Simulation summary

Task: estimate the DFT-PBEsol result for ordered Cd0.5Zn0.5Se [P3m1, no. 156].
Answer: energy relative to the Pmc21 structure 15.51 meV/atom